amorphous In-Ga-Zn oxide (In:Ga:Zn = 1:3:2), Ga atom (neighbours O at 1.85, 1.86 and 1.87 Å; H at 1.57 Å; nearest metal Ga at 3.03 Å; 1.57 Å from the defect) at interstitial H (charge -1; as H on metal; nearest metals Ga at 1.6 Å, Ga at 2.4 Å, Zn at 2.4 Å, Ga at 2.8 Å and Zn at 2.9 Å) by r2SCAN (remark: not checked against measurements; a learned potential made the glass; usually not the lowest form at this charge; includes a lasting rearrangement of the glass; without the cell's charged background, about 0.2 eV higher per unit of positive charge; with the core hole its sign may differ) -> initial-state Ga 1s binding-energy shift (relative to its element's mean in the defect-free film) 0.24 eV, initial-state Ga 1s binding-energy shift (relative to the same atom without the defect) 0.33 eV
bare Ge(100), with buckled dimers (p(2×2)), O atom (in CO; bonded to C) of reacted Mo(CO)6 (split into C5MoO5 (on Ge) and CO (on Ge)), coverage 0.78 per nm² by HSE06 ΔSCF on r2SCAN+rVV10 geometries (remark: its lab check passed, but had no case like this; other products may be lower; less sure, as electrons probably drifted into a level that the hole pulls down) -> core-level O 1s binding energy (from the vacuum level of the adsorbate-free surface, calibrated to one measured line) 538.50 eV
first intermediate in the aqueous cleavage of the Si-Si bond of Si(OH)3-SiH3 (a cluster model of silicon) by F⁻, 6 further explicit waters, etchant at 1 mol/L, associative path; at this point: adduct by ωB97M-V/SMD//B3LYP-D4 -> Si-Si Wiberg bond order (bond to the leaving group) 0.87, intrinsic atomic orbital charge on the central Si 1.55 e, intrinsic atomic orbital charge on the leaving Si 0.26 e, Si-F Wiberg bond order (new bond) 0.42
In-substituted m-phase Hf0.5Zr0.5O2 (P21/c) with an In cation fraction of 12.5% and a compensating O-vacancy fraction of 3.12%, stress-free, one quasi-random Hf14Zr14In4O62 cell by LDA (remark: not checked against measurements) -> energy relative to the polar Pca21 phase -31.9 meV per formula unit
H adatom on free-standing monolayer 2H-MoSe2 by rev-vdW-DF2 (remark: the same atoms are lower as another defect; not checked against measurements) -> formation energy when neutral (from H2 gas) 1.76 eV
RuAl(110) (clean surface), F atom (in F5Mo; bonded to Mo, and to Al of the surface; F-Mo 2.06 Å, F-surface Al 1.84 Å) of reacted MoF6 (split into F5Mo (on Al and Ru) and F (on Al and Ru)), coverage 1.00 per nm² by RPBE ΔSCF on r2SCAN+rVV10 geometries (remark: not checked against measurements; other products may be lower) -> core-level F 1s binding-energy shift (relative to F bonded to Mo in gaseous MoF6, after adding the adsorbate-free surface's work function) -3.32 eV
Co in P63/mmc, S interstitial at a basal ⟨a⟩ edge dislocation, Burgers vector 1/3⟨11-20⟩, line along ⟨1-100⟩, glide plane (0001), one defect per 8.7 Å of line by RPBE -> distance from S to its nearest atom (in the bulk) 2.01 Å, Löwdin charge of S (in the bulk) -0.10 e, Hirshfeld moment of S (in the bulk) 0.04 μB
cubic Y2O3 in Ia-3, vacancy–vacancy complex (v_O–v_O), charge -1, spin 1/2, about C2 symmetry, nucleus: Y with 5 O at 2.28 to 2.31 Å, 3.96 Å from the atom with the most spin, mean of 2 alike by HSE06 (remark: hardly checked against measurements for such a metal; the orbital term is left out, and may be large; the isotropic part lacks core polarization) -> isotropic ⁸⁹Y hyperfine coupling a -39.1 MHz, axial ⁸⁹Y hyperfine coupling b (A∥ = a + 2b) -2.08 MHz
amorphous Ta2O5 with 4.7 OH per 100 Å² of surface, reaction O-H* + Hf(OiPr)4 → O-Hf(OiPr)3* + iPrOH (Hf(OiPr)4 = tetraisopropoxohafnium), 1.27 nm² cell, gas at 10 Pa by transition-state theory on r2SCAN+rVV10 (remark: this method missed its lab check on sticking probabilities; an upper limit; no saddle was found; one patch of a glass that a learned potential made; the path is probably at a poor site; the slab has a lower form) -> log10 of the reaction probability per collision (250 °C) 0.0
HfO2 in the polar orthorhombic Pca2_1 structure with Ce replacing 6.25% of the cations, the dopants filling adjacent (001) cation planes of the polar phase in turn, stress-free, Hf30Ce2O64 cell, lowest unconstrained path found for polarization reversal in 32 formula units by HSE06 on r2SCAN+rVV10 geometries -> calculated band gap (at the transition state) 4.0 eV
reaction CH2N* → HCN* + H* on Si-terminated ZrSi2(021) (axes c < a < b) by harmonic transition-state theory on optB88-vdW//rev-vdW-DF2 (remark: the same calculation in rev-vdW-DF2 missed its lab check on barriers) -> log10 of the forward rate constant in s⁻¹ (200 °C) 1.6, log10 of the forward rate constant in s⁻¹ (300 °C) 3.6, log10 of the forward rate constant in s⁻¹ (400 °C) 5.0, log10 of the backward rate constant in s⁻¹ (300 °C, per site at unit coverages) 4.5
amorphous indium gallium oxide with an atomic In:Ga ratio of 2:1, In atom (neighbours O at 2.08, 2.10, 2.16, 2.32 and 2.33 Å; nearest metal In at 3.21 Å; 2.06 Å from the defect) at an O vacancy (charge +1; the missing O was bonded to 3 In; nearest metals In at 1.9 Å, In at 2.1 Å, In at 2.3 Å, In at 3.4 Å and In at 3.4 Å) by LAK on r2SCAN geometries (remark: not checked against measurements; a learned potential made the glass; the isotropic part lacks core polarization; this form is never the stable one in HSE06) -> isotropic ¹¹⁵In hyperfine coupling 581 MHz, principal ¹¹⁵In hyperfine value (smallest in size) 547 MHz, principal ¹¹⁵In hyperfine value (middle in size) 550 MHz, principal ¹¹⁵In hyperfine value (largest in size) 645 MHz
Si-Si bond cleavage by aqueous HF2⁻ at SiH2-SiH2 in the SiH2(SiH2)4 ring cluster model of amorphous silicon, 3 further explicit waters, etchant at 1 mol/L, an alternative to the lowest path found, associative path by r2SCAN-D4/SMD//B3LYP-D4 (remark: this method missed its lab check; rough, as a constrained structure stands in for a saddle) -> Gibbs energy barrier at 25 °C (largest rise from the reactants or any minimum reached first) 82.9 kJ/mol
Re at the Σ11 (113)[1-10] symmetric tilt grain boundary in bcc Mo, one solute atom per 0.99 nm² by r2SCAN (remark: this method missed its lab check) -> segregation energy from a substitutional site in bulk Mo (negative if bound) (most stable site) -0.47 eV
F_i in a-In-Ga-Zn-O (In:Ga:Zn = 2:3:1), at a site where it rests at charge -1 as a fluoride ion, with F bonded to In at 2.22 Å, In at 2.29 Å, Fermi level at the conduction band minimum, against ½F2 by HSE06 (relaxed in HSE06) (remark: a learned potential made the glass; not checked against measurements; one site in one model) -> formation energy (charge -1) -3.60 eV
free pair of neutral argon and rhenium atoms, lowest electronic state found, the interaction energy over the bare nuclei's repulsion by scalar-relativistic r2SCAN (remark: not checked against measurements) -> screening function (0.7 Å apart) 0.0215, screening function (0.8 Å apart) 0.0149, screening function (0.9 Å apart) 0.0104
freestanding (010)-oriented Hf0.5Zr0.5O2 thin film 7 cation layers thick, cut from the ferroelectric orthorhombic Pca2_1 phase, polar axis c, Hf and Zr in alternate planes, bare by LDA on r2SCAN+rVV10 geometries (remark: not checked against measurements) -> surface energy (mean of both faces) 2.2 J/m², energy relative to the bulk monoclinic (P21/c) phase 565.9 meV per cation, energy of the crystal that it was cut from relative to the bulk monoclinic (P21/c) phase 43.3 meV per cation, magnitude of the difference between its faces' vacuum levels 0.09 eV
gas-phase dissociative electron attachment e⁻ + NiF(dmamp) → Ni(dmamp) + F⁻, dmamp: 1-dimethylamino-2-methyl-2-propoxo by B2GP-PLYP-D3(BJ)//ωB97X-D3(BJ) (remark: not checked against measurements; spin-contaminated; an electronic state is unsure) -> thermochemical threshold energy at 0 K 2.60 eV
SiC in P63mc, single Shockley stacking fault (1SSF) (4,2) on the (0001) plane, 6H polytype, Zhdanov numbers counted towards the Si face, with 10×10²⁰ free electrons per cm³ by r2SCAN -> expansion normal to the fault 0.00 Å
defect complex of an oxygen vacancy and an added hydrogen atom near the a-Al2O3/a-InGaZnO4 heterointerface, 1.4 Å into the amorphous Al2O3 from interface 2 by HSE06 (remark: one site in one model; a nearby site is lower; a lower state of another sort isn't counted; a lower structure may be missing; the passivant doesn't stay bonded at the defect; includes a wider rearrangement of the stack; its depth differs with its charge; not checked against measurements) -> binding energy (positive if bound) relative to a free H atom (Fermi level at the VBM of amorphous InGaZnO4) 5.06 eV, binding energy (positive if bound) relative to a free H atom (Fermi level at mid-gap of amorphous InGaZnO4) 3.74 eV, binding energy (positive if bound) relative to a free H atom (Fermi level at the CBM of amorphous InGaZnO4) 2.43 eV
MoSi2-type TaNi2, r2SCAN structure by r2SCAN (remark: the lattice has imaginary phonons at 295 K in one or more functionals) -> ballistic conductance per area (across the (001) plane) 0.485 ×10¹⁵ S/m², ballistic conductance per area (across the (100) plane) 0.556 ×10¹⁵ S/m², ballistic conductance per area (across the (110) plane) 0.613 ×10¹⁵ S/m², ballistic conductance per area (across the (101) plane) 0.554 ×10¹⁵ S/m², ballistic conductance per area (across the (111) plane) 0.605 ×10¹⁵ S/m²
H in place of one Si atom 0.3 Å below the Ni/Si-terminated NiSi(111) surface, axes b < a < c, H sits at the side of the vacancy, whose formation is included by rev-vdW-DF2 -> height of H above the clean surface's top atoms 0.03 Å, displacement of H from the lattice site 0.98 Å, distance from H to the nearest Ni 1.62 Å, Bader charge of H -0.23 e, largest displacement of a host atom 0.21 Å
diamond cubic Si in Fd-3m, Mn on Si's site, net spin 4 μB at charge -1 and 5 μB at charge -2 by r2SCAN (remark: one charge would lose its carrier to a band; from an extrapolated curve; such barriers missed their lab check, and real ones can be far lower) -> classical capture barrier from the configuration-coordinate curves (electron capture at charge -1) 0.13 eV
gaseous Zr(NH2)⁻, triplet, anion of: amidozirconium by ωB97X-D3(BJ) -> zero-point energy 0.605 eV
bare Ru(0001) surface, O atom (in ClMoO; bonded to Mo, and to Ru of the surface) of reacted MoOCl4 (split into ClMoO (on Ru) and 3 × Cl (on Ru)), coverage 0.99 per nm² by r2SCAN+rVV10 (remark: other products may be lower) -> bond length O-Mo 1.78 Å, bond length O-Ru (to the surface) 2.07 Å, height above the adsorbate-free surface's top heavy atom 2.1 Å
oxygen vacancy in amorphous gallium–zinc oxide (Ga:Zn atomic ratio 5:1), 174-atom sample no. 8, Fermi level at the conduction band minimum, against ½O2 by r2SCAN (remark: a learned potential made the glass; not checked against measurements) -> formation energy at the most stable site (charge +2) 3.04 eV, formation energy at the most stable site (charge 0) 3.18 eV
gaseous ReH3⁺, quartet, cation of: rhenium trihydride by r2SCAN-D4//ωB97X-D3(BJ) -> electronic energy of the sextet relative to the quartet 0.30 eV
gaseous GeFI, name: fluoroiodogermylene by ωB97X-D3(BJ) -> harmonic wavenumber (mode 1 of 3 in ascending order) 167 cm-1, harmonic wavenumber (mode 2 of 3 in ascending order) 267 cm-1, harmonic wavenumber (mode 3 of 3 in ascending order) 674 cm-1
substitutional Na on the Ru site in amorphous Ru50Ta50, mean over sites by r2SCAN (remark: not checked against measurements; a learned potential made the glass; only 1 site gave a value; sites were chosen for an easy hop of the host's atom) -> binding energy to a neighbouring Ru vacancy (positive if they attract) 0.28 eV, barrier to hop into a neighbouring Ru vacancy 0.19 eV
CHF3 on amorphous Si3N4 bearing NH2 and NH at 4.3 and 4.3 per nm², respectively, coverage 0.86 per nm², intact by HSE06-D3//r2SCAN+rVV10 (remark: not checked against measurements; one small patch, and a learned potential made the glass; the surface is metastable, as it has a lower form) -> adsorption energy (negative if bound) -0.52 eV
a-Al2O3 functionalized with OH at 7.2 groups/nm², Si atom (bonded to 3 Cl and Si) of intact adsorbed Si2Cl6, coverage 0.90 per nm² by r2SCAN+rVV10 (remark: one small patch, and a learned potential made the glass; the surface is metastable, as it has a lower form; a bond of the surface opens) -> shortest bond length Si-Cl 2.03 Å, longest bond length Si-Cl 2.08 Å, bond length Si-Si 2.37 Å, height above the adsorbate-free surface's top heavy atom 1.4 Å
the reaction NHNH* → 2 NH* on Mo/N-terminated β-Mo2N(001) by harmonic transition-state theory on RPBE//rev-vdW-DF2 -> log10 of the forward rate constant in s⁻¹ (200 °C) 2.2, log10 of the forward rate constant in s⁻¹ (300 °C) 4.2, log10 of the forward rate constant in s⁻¹ (400 °C) 5.7, log10 of the backward rate constant in s⁻¹ (300 °C, per site at unit coverages) -8.3, log10 of the reaction probability per collision from the gas (300 °C) 0.0